Computed values

PBEsol gives an orthorhombic NbMo2Pt(110) slab (space group Ama2) (4.1 Å thick) a work function of 4.42 eV. PBEsol predicts that a tetragonal La2NiAl4Ge2(100) slab (space group I4/mmm) (8.5 Å thick) has a work function of 3.60 eV. r2SCAN gives the (11-20) surface of Cr2ZnC (space group R-3m) (4.2 Å film) a work function of 3.97 eV. HSE06 gives the (11-20) surface of SnGe8C (space group R3m) (5.9 Å film) a work function of 4.40 eV. HSE06 predicts that an orthorhombic Nb2Mo3Si10(010) slab (space group Fmmm) (8.0 Å thick) has a work function of 4.34 eV. PBEsol predicts that a rhombohedral Ti2AlC(11-20) slab (space group R3m) (6.1 Å thick) has a work function of 3.23 eV. MS-B86bl predicts that a tetragonal Ta4WRu(110) slab (space group P4/mmm) (9.0 Å thick) has a work function of 4.49 eV. r2SCAN+rVV10 gives a tetragonal Ti5NiGa4(101) slab (space group P4/mmm) (11.0 Å thick) (remark: doubtful) a work function of 4.20 eV. sX-LDA gives an orthorhombic IrAl3(100) slab (space group Pnma) (10.6 Å thick) a work function of 5.03 eV. HSE06 predicts that a monoclinic La5Ga2(001) slab (space group C2/c) (13.0 Å thick) has a work function of 3.11 eV. r2SCAN gives a cubic Ti2CoCu(110) slab (space group Fm-3m) (8.4 Å thick) a work function of 4.15 eV. HSE06 gives a cubic VIrCuGa(110) slab (space group F-43m) (6.3 Å thick) a work function of 4.80 eV. HISS predicts that a (110) film of WRu2Si (about 8 Å thick (on the ordered crystal's own axes), with Fe for the outermost Ru) (remark: doubtful) has a work function of 4.34 eV. Measurements on Ni2Si (Pnma) find a work function of 4.94 eV. HSEsol predicts that the (010) surface of orthorhombic Ni2Si (dinickel silicide) (space group Pmmn) (9.4 Å thick) has a work function of 5.06 eV. HSE03 gives the (001) surface of NbV2Ga2 (space group C2/m) (9.7 Å film) (remark: doubtful) a work function of 2.89 eV. optB88-vdW gives a tetragonal Ag3In(100) slab (space group I4/mmm) (8.3 Å thick) a work function of 4.29 eV. LDA gives the (001) surface of Zr2Zn3 (space group Cmcm) (6.3 Å film) a work function of 3.49 eV. BEEF-vdW gives an orthorhombic ScNiSi3(100) slab (space group Cmmm) (5.7 Å thick) a work function of 4.79 eV. MS2 predicts that V substituting for Zr in a sheet of ZrS2 (25% V) has a work function of 6.40 eV. PBEsol gives a monoclinic Pd2TeSe2S(100) slab (space group P21) (18.3 Å thick) a work function of 4.43 eV. LDA gives an orthorhombic Ti2Ta2Zn(100) slab (space group Fmmm) (6.9 Å thick) a work function of 3.48 eV. HSE12s predicts that a tetragonal TiIrO4(110) slab (space group I41md) (4.6 Å thick) (remark: doubtful: this k-mesh is coarse for a metal) has a work function of 7.24 eV. r2SCAN gives the (100) surface of Pd2ZnIn2 (space group P4/mbm) (10.3 Å film) a work function of 4.47 eV. HSE06 gives a (110) surface slab of PdNiCu4 (thickness ≈ 9 Å, Zn substituted for the outermost Cu) a work function of 4.46 eV.